DFT results

HSE06 predicts that an O vacancy near the interface of amorphous HfO2 on amorphous InGaZn4O7 (4.0 Å into the amorphous InGaZn4O7 from interface 1, at a site bonded to 1 In + 3 Zn) (remark: one site in one model; shallow levels aren't counted; a nearby site is lower; a lower state of another sort isn't counted; a lower structure may be missing) has a stable charge with the Fermi level at the VBM of amorphous InGaZn4O7 of 2 e and a stable charge with the Fermi level at the CBM of amorphous InGaZn4O7 of 0.00 e.
HISS gives an O vacancy with added 2 H near the interface of amorphous Al2O3 on amorphous InGaZn4O7 (0.2 Å into the amorphous Al2O3 from interface 1) (remark: one site in one model; shallow levels aren't counted; the passivant doesn't stay bonded at the defect; a nearby site is lower; a lower state of another sort isn't counted; its depth differs with its charge) a stable charge with the Fermi level at the VBM of amorphous InGaZn4O7 of 4 e and a stable charge with the Fermi level at the CBM of amorphous InGaZn4O7 of 2 e.